First-principles data

CSe2 (Cmce) was studied in r2SCAN+rVV10, where its energy relative to the P42/mnm phase equals -22.72 meV per atom.

Within DFT-LDA, CO2-III (Cmce) is found to have an energy relative to the P42/mnm phase of 2.94 meV per atom.